DFT results

monoclinic-phase ZrO2(-111) after fluorination, 18.0 F·nm⁻², etch step HCl(g) → Cl (on 1 Zr) + H (on 1 O), with the surface's Zr-F, Zr-F and Zr-F formed, and F-Zr, Zr-F and Zr-F parted (HCl splitting its H-Cl bond, starting over Zr and O), simulation box with 1.33 nm² in-plane area by r2SCAN+rVV10 (remark: the surface is metastable, as it has a lower form) => slab HOMO energy vs. vacuum before the reaction step -9.63 eV, E_LUMO − E_vac of the slab before reaction -4.92 eV, change in outward dipole moment per cell from the initial surface to the adsorbed products -0.22 e Å
hydroxylated monoclinic HfO2 (001) with a bridging OH density of 7.6 nm⁻², reaction O-H* + O-Ta(NtBu)(NEt2)2* → (O)2Ta(NtBu)(NEt2)* + HNEt2 (later ligand exchange; following O-H* + Ta(NtBu)(NEt2)3 → O-Ta(NtBu)(NEt2)2* + HNEt2; the grafted Ta is bonded to two O and one OH of the surface), simulation box cross-sectional area: 1.06 nm2 by r2SCAN+rVV10 => slab HOMO energy vs. vacuum before reaction -5.24 eV, vacuum-referenced LUMO level of the slab prior to the reaction -1.85 eV, change in outward dipole moment per cell from the initial surface to the transition state -0.02 e Å
α-cristobalite SiO2(101) surface with 4.9 single silanol groups/nm², reaction O-H* + Nb(OEt)5 → O-Nb(OEt)4* + EtOH (first ligand exchange), simulation box cross-sectional area: 1.63 nm2 by r2SCAN+rVV10 => slab HOMO energy vs. vacuum before reaction -8.31 eV, vacuum-referenced LUMO level of the slab prior to the reaction -1.60 eV, post-reaction HOMO level of the slab relative to E_vac (any gaseous by-product removed) -6.66 eV, lowest unoccupied eigenvalue of the final-state slab (E_vac = 0, any gas-phase product removed) -2.23 eV
Si(111) with a monolayer of Br (one on each outermost Si atom), etch step (*Si)3SiBr + MeOH(g) → (*Si)3Si(OCH3) + HBr(g) (MeOH replacing Br), simulation box with 1.15 nm² in-plane area by r2SCAN+rVV10 (remark: its k-points omit Γ, so the gap may be too wide) => slab HOMO energy vs. vacuum before the reaction step -5.68 eV, E_LUMO − E_vac of the slab before reaction -4.40 eV, E_HOMO of the reacted slab (E_vac = 0, any gas product removed) -5.49 eV
pristine rutile GeO2(110), etch step Br2(g) → Br (on 1 Ge) + Br (on 1 O) (Br2 breaking its Br-Br bond), simulation box with 1.07 nm² in-plane area by r2SCAN+rVV10 (remark: sensitive to the slab's thickness) => slab HOMO energy vs. vacuum before the reaction step -8.28 eV, E_LUMO − E_vac of the slab before reaction -6.02 eV, change in outward dipole moment per cell from the initial surface to the adsorbed products 0.19 e Å